Se vacancy with one F atom added, near the a-Al2O3/ML-WSe2 interface, 1.6 Å into the monolayer WSe2 from interface 1
functional: r2SCAN+rVV10
remark: one site in one model; not checked against measurements
binding energy (positive if bound) relative to interstitial F 0.1 Å into the amorphous Al2O3 (Fermi level at the CBM of monolayer WSe2): 0.68 eV